Sr₅Cr₃O₁₂F [P6₃, No. 173] by HSE06 → highest Cr on-site moment magnitude within atom-centered spheres 0.77 Bohr magnetons
TlCuF₃ [I4/mcm, No. 140] by HSE06 → highest Cu on-site moment magnitude within atom-centered spheres 0.81 Bohr magnetons
Ni2PtS4 [Imma] by HSE06 → highest Ni on-site moment magnitude within atom-centered spheres 1.34 Bohr magnetons
CeY₂N₃ [P3̄m1, No. 164] by HSE06 → highest Ce on-site moment magnitude within atom-centered spheres 0.81 Bohr magnetons
KZnVCl6 [C2/c] by HSE06 → highest V on-site moment magnitude within atom-centered spheres 1.75 Bohr magnetons
PaWO₄ [I4̄m2, No. 119] by HSE06 → highest W on-site moment magnitude within atom-centered spheres 1.31 Bohr magnetons
Na₃IrO₄ [Cmmm, No. 65] by HSE06 → highest Ir on-site moment magnitude within atom-centered spheres 0.82 Bohr magnetons, highest O on-site moment magnitude within atom-centered spheres 0.33 Bohr magnetons
MnCrTiO₆ [P4₂nm, No. 102] by HSE06 → highest Mn on-site moment magnitude within atom-centered spheres 2.65 Bohr magnetons, highest Cr on-site moment magnitude within atom-centered spheres 1.73 Bohr magnetons
Ba₄Sc₃O₁₀ [I4/mmm, No. 139] by HSE06 → highest O on-site moment magnitude within atom-centered spheres 0.36 Bohr magnetons
Ca₂V₃O₈ [C2/m, No. 12] by HSE06 → highest V on-site moment magnitude within atom-centered spheres 0.80 Bohr magnetons
ZnCoCr₄O₈ [F4̄3m, No. 216] by HSE06 → highest Co on-site moment magnitude within atom-centered spheres 2.51 Bohr magnetons, highest Cr on-site moment magnitude within atom-centered spheres 2.46 Bohr magnetons
FeScIn2O6 [R3] by HSE06 → highest Fe on-site moment magnitude within atom-centered spheres 4.04 Bohr magnetons, highest O on-site moment magnitude within atom-centered spheres 0.11 Bohr magnetons